Calculated properties

Formula & Space group & System & Theory & Remark & Result \\
\hline
LaPt2Ga & Pnma, #62 & aluminum at the platinum position (5-fold site), 1 in 16 & r²SCAN & - & density of states within about 0.4 eV of the Fermi level 0.518 states/eV per atom \\
Sc8As3Se4 & C2/m, #12 & tin at the arsenic position (site 2 of 2), 1 in 6 & HSEsol & - & density of states within about 0.4 eV of the Fermi level 0.364 states/eV per atom \\
ZrCuGe2 & P4/nmm & Ag substituting for Cu, 1 in 8 & HSE06 & - & density of states within about 0.4 eV of the Fermi level 0.323 states/eV per atom \\
Ti2AlC MAX phase & P63/mmc & Si substituting for Ti, 1 in 16 & optB88-vdW & - & density of states within about 0.4 eV of the Fermi level 0.417 states/eV per atom \\
Zr3CN & Imm2, #44 & - & AM05 & - & density of states within about 0.4 eV of the Fermi level 0.435 states/eV per atom \\
V12Al3Sn & Pmmm & - & LDA & - & density of states within about 0.4 eV of the Fermi level 1.348 states/eV per atom \\
LuAu3 & Pmmn, #59 & - & optPBE-vdW & - & density of states within about 0.4 eV of the Fermi level 0.358 states/eV per atom \\
Sc10Ge4N3 & I4/mmm, #139 & neutral missing nitrogen atom (site 2 of 2), 34-atom cell & HSEsol & - & density of states within about 0.4 eV of the Fermi level 0.540 states/eV per atom \\
Ca2CuO3 & Immm, #71 & hafnium at the calcium position, 1 in 10 & vdW-DF2 & - & density of states within about 0.4 eV of the Fermi level 0.222 states/eV per atom \\
Ti2AlN & R3m, #160 & neutral native aluminum interstitial, 28-atom cell & MS-B86bl & doubtful: the cell, or its vacuum, may be too small for this result & density of states within about 0.4 eV of the Fermi level 0.366 states/eV per atom \\
AlB2-type VB2 & P6/mmm, #191 & tungsten at the vanadium position, 25% W & r²SCAN & - & density of states within about 0.4 eV of the Fermi level 0.392 states/eV per atom \\
Sc4RuInGa2 & R-3m, #166 & hafnium at the scandium position (14-fold site), 1 in 16 & r²SCAN+SOC & - & density of states within about 0.4 eV of the Fermi level 0.429 states/eV per atom \\
Ba2InReO6 & Fm-3m & Zn substituting for In, 1 in 4 & GGA-PBEsol & - & density of states within about 0.4 eV of the Fermi level 0.363 states/eV per atom; spin polarisation near the Fermi level 77.96 %; net spin moment of the cell 7 μB; largest spin moment on one atom 0.885 μB \\
Mn23C6 & Fm-3m, #225 & tin at the manganese position (3-fold site), 1 in 23 & GGA-PBEsol & doubtful & density of states within about 0.4 eV of the Fermi level 1.021 states/eV per atom; spin polarisation near the Fermi level 3.06 %; net spin moment of the cell 9.038 μB; largest spin moment on one atom 2.300 μB \\
MgCu2O3 & Pmmn & N substituting for O (5-fold site), 8.33% N & LDA & - & density of states within about 0.4 eV of the Fermi level 0.336 states/eV per atom \\
Ta4SiSe8 & F-43m, #216 & antimony at the silicon position, 1 in 4 & r²SCAN+SOC & - & density of states within about 0.4 eV of the Fermi level 0.463 states/eV per atom \\
Ba2AgZn3 & Fmmm & neutral Zn interstitial, 24-atom cell & N12 & - & density of states within about 0.4 eV of the Fermi level 0.722 states/eV per atom \\
Sc2Hf3NbN6 & C2/m, #12 & carbon at the nitrogen position (site 1 of 2), 1 in 18 & GGA-PBEsol & - & density of states within about 0.4 eV of the Fermi level 0.260 states/eV per atom \\
epsilon-TiO & - & ruthenium at the titanium position (6-fold site), 1 in 18 & GGA-PBEsol & - & density of states within about 0.4 eV of the Fermi level 0.232 states/eV per atom \\
Pt2Si & I4/mmm, #139 & antimony at the platinum position, 25% Sb & HSE12s & - & density of states within about 0.4 eV of the Fermi level 0.324 states/eV per atom \\
Mn3Co2Pt3Ni4 & P4mm & - & WC & - & density of states within about 0.4 eV of the Fermi level 1.256 states/eV per atom; spin polarisation near the Fermi level -4.48 %; largest spin moment on one atom 3.348 μB \\
NbWSiC3 & P3m1, #156 & neutral missing tungsten atom, 24-atom cell & r²SCAN-L & doubtful: the average over energy may be far from the value at the Fermi level itself, and can even change the other way & density of states within about 0.4 eV of the Fermi level 0.427 states/eV per atom \\
YSc2Pd4Zn & R-3m, #166 & lanthanum at the yttrium position, 1 in 4 & r²SCAN & - & density of states within about 0.4 eV of the Fermi level 0.588 states/eV per atom \\
TiMoC & R3m, #160 & - & WC & - & density of states within about 0.4 eV of the Fermi level 0.745 states/eV per atom \\